Calculations on a Si dangling bond (backed by two Si and one Ge, a centre of the Pb family) with N in place of the Si near the interface of SiO2 on Si0.75Ge0.25(001) strained to Si (0.9 Å into the Si0.75Ge0.25 from interface 1) with HISS (remark: one site in one model; not checked against measurements) yield a passivation reaction energy (negative if exothermic) exchanging atoms with N2 molecules and Si (Fermi level at mid-gap of Si0.75Ge0.25) of -1.51 eV.

With HISS, we obtain for a Si dangling bond (backed by three Si, a centre of the Pb family) with N in place of the Si near the interface of SiO2/Si(110) (0.8 Å into the Si from interface 2) (remark: one site in one model; not checked against measurements) a passivation reaction energy (negative if exothermic) exchanging atoms with N2 molecules and Si (Fermi level at mid-gap of Si) of -1.51 eV.